Calculated properties

r2SCAN predicts that the complex formed by an oxygen vacancy and an yttrium atom occupying an aluminum lattice site in α-Al2O3 (net spin 1 μB at charge -1 and 0 μB at charge -2) (remark: the spin is unsure; a lower electronic state was found; such barriers missed their lab check, and real ones can be far lower) has an electron capture barrier Eb (classical, CCD, initial charge state q = -1) of 0.28 eV and a nonradiative electron capture barrier in the Marcus approximation, charge state -1 before capture of 0.28 eV.
r2SCAN+rVV10 gives the band of the O-H stretch of weakly hydrogen-bonded OH bonded to Si (the lower in wavenumber of 2 such; one mode per cell) at the reacting site after the step O-Ru(C5H5)* + H2O + H2O → O-Ru(OH)* + CpH + H2O (earlier: RuCp2 binds at O-H and loses Cp as CpH) on α-cristobalite SiO2(101) with 4.9 single silanols per nm² (1.6 nm² cell) (remark: the product may have lower forms) a bond length averaged over the stretching bonds of 0.968 Å, a longitudinal Cartesian force constant between the bonded atoms of 47.5 eV/Å² and a dHB(H···O) of 2.40 Å.
r2SCAN+rVV10 gives the reaction ScBr3* → Sc vacancy + ScBr3(g) at a top Sc atom (originally bonded to 6 F) on ScF3(100) (6-fold coordinated site) (1.62 nm² cell) (remark: not checked against measurements; a state may be metastable; includes a rearrangement of the surface; the vacancy's form may be peculiar to r2SCAN+rVV10) an etch product desorption energy of 4.27 eV.
HSE06-D3(BJ) on r2SCAN+rVV10 geometries gives a HfSe2-supported SnSSe layer (Se-Sn-S bottom to top) under the AbC AcB → AbC BaC sliding transition (sites lettered from the bottom, anions in capitals, strained to a common lattice) (remark: not checked against measurements) a change in electrostatic potential difference across the slab (vacuum above minus vacuum below) of -72.5 mV and a reversible 2D polarisation P⊥ (half the absolute change in perpendicular dipole moment per unit area) of 0.321 pC/m.
r2SCAN gives the complex formed by a gallium atom occupying a silicon lattice site and a boron atom occupying a silicon lattice site in 4H-SiC (in its lowest form at each charge) (remark: not checked against measurements) an acceptor level (0/-1) above Ev of 0.33 eV, a pressure coefficient of the (0/-1) transition level relative to the valence band maximum of -2 meV/GPa and a pressure dependence of the (0/-1) level depth below EC, d(EC − ET)/dP of 4 meV/GPa.
RPBE on rescaled PBEsol geometries predicts that 6-atom cobalt nanoislands of triangular shape supported on the (0001)-oriented surface of Co in P6_3/mmc (unreconstructed, one layer high on the crystal's own sites, 6×6 cell, one bounded by A steps (square microfacets) and one by B steps (triangular microfacets)) (remark: not checked against measurements; includes the corners and the periodic images) has an energy difference between A-step and B-step islands (EA − E_B) of 249 meV and an energy of the A-step island relative to the B-step island, per interatomic spacing along the perimeter of 24.0 meV.
r2SCAN predicts that an O atom (bonded to 2 In and 2 Zn; 3.22 Å from the defect) at an O vacancy with one H 2.6 Å away (charge -1; as H on metal; the missing O was bonded to 2 In and 2 Zn; the metals nearest to the vacant site are In at 1.6 Å, In at 1.9 Å, Zn at 2.6 Å, Zn at 2.7 Å and Zn at 2.9 Å) in amorphous 5:1:6 indium-gallium-zinc oxide (remark: not checked against measurements; a learned potential made the glass; it may ionize in a larger cell; metals trap two of the electrons, and in HSE06 such forms are almost never as stable as charge +1; without the cell's charged background, about 0.2 eV higher per unit of positive charge; with the core hole its sign may differ) has an initial-state contribution to the O 1s binding energy shift from the average over O atoms in the defect-free film of -0.02 eV and an initial-state ΔBE(O 1s) vs. the same atom without the defect of 0.03 eV.
r2SCAN predicts that C on O's site next to Sn on Ga's site in beta-Ga2O3 in C2/m (charge +1, on the O site with 3 Ga at 1.84 to 1.94 Å and the Ga site with 6 O at 1.94 to 2.07 Å, atom: C with 1 O at 1.58 Å, 2 Ga at 1.94 Å and 1 Sn at 2.09 Å, part of the defect) has a ground-state q_Bader(C) of -0.77 e.
HSE06 on r2SCAN geometries predicts that a Ga atom (bonded to 4 O; 3.96 Å from the defect) at two interstitial H from a split H2 (charge 0; as one H on metal and a hydroxyl; the metals nearest to either H are In at 1.8 Å, Ga at 2.3 Å, In at 2.7 Å, In at 2.7 Å and In at 2.8 Å) in amorphous indium-gallium oxide (1:1 In:Ga) (remark: such values missed their lab check; a learned potential made the glass) has a ⁷¹Ga C_Q of 13.9 MHz.
r2SCAN gives hydrogen-doped anatase TiO2 (I41/amd), 3.12% O-site substitution, 1.8×10²¹ cm⁻³ (periodic array of neutral dopants, at the undoped r2SCAN lattice, no spin-orbit coupling) (remark: the same calculation in HSE06 missed its lab check; the Fermi level is uncertain) a height of the Fermi level above the valence band top of 3.135 eV.
optB88-vdW//rev-vdW-DF2 predicts that the reaction 13/5 Ti5Si3(s) + SiH2Cl2(g) → 11/5 Ti5Si4(s) + TiCl2(s) + TiH2(s) (remark: not checked against measurements) has a reaction energy without zero-point or thermal corrections of -3.49 eV, a free energy of reaction, ΔGr, at 200 °C and a partial pressure of 1 bar for each gas of -2.29 eV, a free energy of reaction, ΔGr, at 300 °C and a partial pressure of 1 bar for each gas of -2.06 eV and a free energy of reaction, ΔGr, at 400 °C and a partial pressure of 1 bar for each gas of -1.82 eV.
harmonic transition-state theory on r2SCAN+rVV10//rev-vdW-DF2 gives SiH2Cl2* → SiHCl2* + H* on the Si-terminated NbSi2(10-12) surface with 7.8 CH3/nm² preadsorbed (1.53 nm² cell) (remark: the same calculation in rev-vdW-DF2 missed its lab check on clean surfaces' barriers; the surface itself rearranges; the layer rearranges into a higher form than its reference, and a lower one may exist; may include a further rebuilding of the surface; the barrier may be far too high, as the top wasn't joined to the reactant; any barrier to entering the layer is left out; no saddle, as the path falls straight to the products) a log10(reaction probability per collision from the gas) at 300 °C, site blocking by the layer ignored of -8.8.